DFT results

Task: estimate the ωB97M-V/SMD//B3LYP-D4 with no outer waters and a literature proton hydration energy result for C3H5N2⁺ = C3H4N2 + H⁺ in aqueous solution (ligand, in any protonation state: imidazole) (remark: this method missed its lab check; the method's mean absolute error on like measurements is 3.0 log units).
Answer: pK_a at 25 °C 4.2 and standard Gibbs free energy of reaction at 25 °C 24.1 kJ mol⁻¹

Task: estimate the r2SCAN+rVV10 result for AlMe2Cl adsorbed on bare anatase TiO2(001) (coverage 0.78 per nm², intact) (remark: the real surface's reconstruction is left out; at best metastable, as a reacted form is lower in r2SCAN+rVV10).
Answer: net charge of the adsorbed species by Bader partitioning 0.56 e and VL shift upon adsorption 0.46 eV

Task: estimate the r2SCAN-D4/SMD//B3LYP-D4 result for the aqueous reaction in which F⁻ breaks the Ge-Ge bond of the Ge model cluster Ge(GeH3)2F-GeH3 (3 further explicit waters, etchant at 1 mol/L, associative path) (remark: this method missed its lab check; no saddle was found, so a constrained structure stands in for it; in ωB97M-V/SMD it lies below a neighboring minimum, so is no barrier from that side).
Answer: activation free energy from the separated reactants to the first transition state (Ge–F bond formation) at 25 °C 30.1 kJ mol⁻¹

Q: What does r²SCAN give for a Zn atom (bonded to 4 O at 1.89 to 2.05 Å) (the lower in coupling of 2 such) in low-density amorphous structure of InGaZnO4 at 4.75 grams per cubic centimetre (defect-free, quenched sample 5) (remark: such values missed their lab check; a learned potential made the glass)?
A: The ⁶⁷Zn NMR quadrupolar coupling parameter C_Q is -23.4 MHz and the quadrupole asymmetry parameter η is 0.33.

Q: What does binary-encounter-Bethe (BEB) theory on Hartree-Fock orbitals with an ωB97M-V threshold give for gaseous PhOMe (name: anisole) (remark: not checked against measurements)?
A: The rate coefficient for ionization by electron impact (Maxwell–Boltzmann distribution, k_BT_e = 2 eV) is 6.1e-16 m³/s, the rate coefficient for ionization by electron impact (Maxwell–Boltzmann distribution, k_BT_e = 3 eV) is 3.9e-15 m³/s, the rate coefficient for ionization by electron impact (Maxwell–Boltzmann distribution, k_BT_e = 5 eV) is 2.2e-14 m³/s and the rate coefficient for ionization by electron impact (Maxwell–Boltzmann distribution, k_BT_e = 10 eV) is 1.1e-13 m³/s.

Task: estimate the r2SCAN-D4/SMD//B3LYP-D4 with 12 explicit outer waters result for [CrF5(H2O)]²⁻(aq) + F⁻(aq) ⇌ [CrF6]³⁻(aq) + H2O (remark: the same calculation in ωB97M-V/SMD missed its lab check; the method's mean absolute error on like measurements is 1.9 log units).
Answer: log10 of the association constant at 25 °C -2.7

Q: What does rev-vdW-DF2 give for the reaction SiCl3* → SiCl2* + Cl* on Si-terminated Mo3Si(110) (remark: not checked against measurements)?
A: The reaction energy for separately adsorbed reactants and products is 0.09 eV.

Q: What does rev-vdW-DF2 give for Al(CH3CH(CH2)CH3)2(CH3O) adsorbed on Al-terminated Al3Ta(110) (remark: this method missed its lab check; a bond is so stretched that an adsorbate may be little more than its pieces; some starts fell apart, so it may be short-lived)?
A: The chemisorption or physisorption energy (negative if bound) is -2.35 eV and the ΔEf [Al(s), CH4(g), H2O(g), H2(g) reference] is 3.19 eV.

Q: What does r2SCAN-D4//ωB97X-D3(BJ) give for gaseous Zr(NMe2)(OH) (name: (dimethylamido)(hydroxo)zirconium) (remark: a ground state's spin is unsure)?
A: The triplet energy relative to the singlet (without ZPE) is -0.05 eV.

Task: estimate the r2SCAN on HSE06 geometries result for Fe on Zr's site in monoclinic ZrO2 (space group P21/c) (charge +2, spin 3, about C1 symmetry, nucleus: O with 1 Fe at 2.06 Å and 3 Zr at 2.12 to 2.24 Å, 2.06 Å from the atom with the most spin).
Answer: oxygen-17 quadrupole coupling constant (QCC) -1.92 MHz and site spin magnetisation (Voronoi-cell integration) 0.127 electrons

Q: What does r²SCAN give for substitutional Be on the Ga site (BeGa) in beta-gallium oxide (charge -1, on the Ga site with 4 O at 1.84 to 1.87 Å) (remark: such values missed their lab check, which had only other elements)?
A: The initial-state contribution to the Ga 2p XPS binding-energy shift from the pristine crystal, averaged over 2 atoms 2.9 Å from the defect centre is -0.43 eV, the initial-state contribution to the Ga 2p XPS binding-energy shift from the pristine crystal, averaged over 4 atoms 3.2 Å from the defect centre is -0.34 eV, the initial-state Ga 2p core-level binding energy shift relative to the pristine crystal for an atom 3.3 Å from the defect center is -0.39 eV and the initial-state contribution to the Ga 2p XPS binding-energy shift from the pristine crystal, averaged over 2 atoms 3.4 Å from the defect centre is -0.41 eV.

Task: estimate the RPBE on rescaled r2SCAN geometries result for a freestanding 0.71-nm-thick (100)-oriented thin film of cobalt disilicide (CoSi2) (space group Fm-3m, no. 225) (5 atomic layers, both faces Si-terminated, with 7.1 F atoms/nm² adsorbed in an ordered layer on the top face, 300 K, current along [001]) (remark: not checked against measurements).
Answer: conductance per unit width in the ballistic limit 7.16 G₀/nm, ballistic conductance normalised to cross-sectional area 0.773 ×10¹⁵ S/m², per-area ballistic conductance ratio (G/A)/(G/A)_bulk 0.982, σ/σ_bulk (same constant τ) 0.677 and ballistic conductance normalised by that of the bare film for the same transport direction 1.04